Crystal	Space group	Case	Method	Remark	Average distance between the defect Mg atom and 3 neighboring N atoms [angstrom]
β-Si3N4	No. 176	nearest-neighbor Mg_Si–Si_N pair, charge state -1, C1 symmetry	HSE06 at r²SCAN's lattice	the structure may be metastable in r2SCAN	1.929